r²SCAN+rVV10 predicts that HfZr3C2 (space group R-3m) has a net magnetic moment μ of 0.00 μB per atom. r²SCAN+rVV10 predicts that AgHg2GaTe4 (space group I-4) has a net magnetic moment μ of 0.00 μB per atom. r2SCAN predicts that Ba3MgSi2O8 (space group P-3) has a net magnetic moment μ of 0.00 μB per atom. r2SCAN gives Ba12Ru3VO28 (space group P1) (remark: the magnetic order is undecided) a net magnetic moment μ of 0.07 μB per atom. r2SCAN gives Li3Nb4VO12 (space group P1) a net magnetic moment μ of 0.10 μB per atom. r2SCAN predicts that LaCoSbO (space group P4/nmm) has a net magnetic moment μ of 0.00 μB per atom. r2SCAN gives Ca2CdAs2 (space group Cmc21) a net magnetic moment μ of 0.00 μB per atom. r2SCAN gives BaThN2 (space group P63/mmc) a net magnetic moment μ of 0.00 μB per atom. HSE06 gives BaSrO2 (space group R-3m) a net magnetic moment μ of 0.00 μB per atom. PBEsol gives CoNiSi4 (space group P4/mmm) a net magnetic moment μ of 0.00 μB per atom. r2SCAN predicts that BiTiRuO6 (space group P312) has a net magnetic moment μ of 0.00 μB per atom. r²SCAN+rVV10 gives MgZnSe2 (space group Pmn21) a net magnetic moment μ of 0.00 μB per atom. HSE06 gives Zn2TaN3 (space group Cmc21) a net magnetic moment μ of 0.00 μB per atom. r²SCAN+rVV10 gives Sc3InS6 (space group I41/amd) a net magnetic moment μ of 0.00 μB per atom. B3LYP predicts that Cd15ZnSe16 (space group Im-3m) has a net magnetic moment μ of 0.00 μB per atom. r²SCAN+rVV10 predicts that ScBr3 (space group R-3) has a net magnetic moment μ of 0.00 μB per atom. r2SCAN gives Ho2Ni2Pb (space group Cmmm) (remark: 4f moments left out) a net magnetic moment μ of 0.00 μB per atom. r²SCAN+rVV10 gives CuC6O2NH4 (space group P21/c) a net magnetic moment μ of 0.00 μB per atom. r2SCAN predicts that MgSn2O3 (space group Pnma) has a net magnetic moment μ of 0.00 μB per atom. r2SCAN predicts that Ba3Al2Si2 (space group Immm) has a net magnetic moment μ of 0.00 μB per atom. r²SCAN+rVV10 gives PdAl31Bi16P16 (space group C2) (remark: the magnetic order is undecided) a net magnetic moment μ of 0.02 μB per atom. r2SCAN predicts that TaReC (space group P4/nmm) has a net magnetic moment μ of 0.00 μB per atom. r2SCAN predicts that Nb5Mo3 (space group P4/mmm) has a net magnetic moment μ of 0.00 μB per atom. r²SCANh predicts that Zn15SnSi16As16P16 (space group C2) has a net magnetic moment μ of 0.00 μB per atom. r2SCAN gives V3Co20B6 (space group Fm-3m) a net magnetic moment μ of 0.74 μB per atom. r²SCAN+rVV10 gives Cs2MnTe2 (space group Ibam) a net magnetic moment μ of 0.00 μB per atom. r2SCAN gives Au7PS6 (space group P213) a net magnetic moment μ of 0.00 μB per atom. r2SCAN gives CePdCuSi2 (space group I-4m2) a net magnetic moment μ of 0.00 μB per atom. r²SCAN+rVV10 predicts that ZnInSbTe (space group R3m) has a net magnetic moment μ of 0.00 μB per atom. HSE06 predicts that SrAu2SnSe4 (space group I222) has a net magnetic moment μ of 0.00 μB per atom. r2SCAN predicts that Y16CoSi31 (space group Fmm2) has a net magnetic moment μ of 0.00 μB per atom. r2SCAN gives RbAg4In8 (space group I4/mmm) a net magnetic moment μ of 0.00 μB per atom.